{"compound": "Mg2CdS2Se", "space_group": "Cmc21", "method": "MS-PBEl", "V/N [Å³ per atom]": 25.2}